Computed values

Compound, System, Functional, Remark, Log10 of the forward rate constant in s⁻¹ (200 °C), Log10 of the forward rate constant in s⁻¹ (300 °C), Log10 of the forward rate constant in s⁻¹ (400 °C), "Log10 of the backward rate constant in s⁻¹ (300 °C, per site at unit coverages)", Log10 of the reaction probability per collision from the gas (300 °C)
reaction Al(hfac)(CH3)2* → Al(hfac)(CH3)* + CH3* on Rh(100), hfac: hexafluoroacetylacetonate, harmonic transition-state theory on r2SCAN+rVV10//rev-vdW-DF2, the same calculation in rev-vdW-DF2 missed its lab check on barriers, 12.5, 12.6, 12.7, 5.9, 0.0